{"compound": "MgTaCoRu", "space_group": "F4̄3m", "method": "r2SCAN meta-GGA", "shear modulus G [GPa]": 102, "E-modulus [GPa]": 257, "Poisson's ratio ν": 0.26, "crystal density [g/cm^3]": 10.6, "bulk modulus (K) [GPa]": 178, "A^U": 0.00}